Crystal  Space group  Functional  Shear modulus [GPa]  Young's modulus [GPa]
Zr$_{3}$AsN  Cmcm  r²SCAN  95  240